First-principles data

| compound | system | method | Bader charge of Ru (ground state) [e] | Bader charge of Ru (with the core hole, counting its charge) [e] |
|---|---|---|---|---|
| Ru(0001) (clean surface) | surface Ru atom (bonded to 9 Ru, and to N of the adsorbate; 0.1 Å above the adsorbate-free surface's top heavy atom) beside intact adsorbed Zr(NEtMe)4, surface coverage 0.63 nm⁻² | r2SCAN on r2SCAN+rVV10 geometries | 0.00 | -0.26 |